{"formula": "hexagonal InB5P6", "sg": "P-62m, No. 189", "xc": "PBE+D3(BJ)", "remark": "doubtful", "density of electronic states g(E) within roughly 0.4 eV on either side of the Fermi level [states/eV per atom]": 0.065}
{"formula": "monoclinic WMo3N4", "sg": "C2/m, No. 12", "case": "+2.4% (100) biaxial strain", "xc": "DFT (r2SCAN)", "longest center-to-vertex distance in the Mo coordination polyhedron [angstrom]": 2.258, "ε_zz (z normal to the (100) plane) [%]": -1.405}
{"formula": "trigonal In2NP", "sg": "P3m1, No. 156", "xc": "DFT (PBEsol)", "remark": "without LO-TO splitting", "highest Γ-point phonon frequency [cm⁻¹]": 487}
{"formula": "orthorhombic RuWO5", "sg": "Amm2, No. 38", "case": "+0.75% (100) biaxial strain", "xc": "DFT (PBEsol)", "longest center-to-vertex distance in the O coordination polyhedron [angstrom]": 2.102, "ε_zz (z normal to the (100) plane) [%]": -0.082}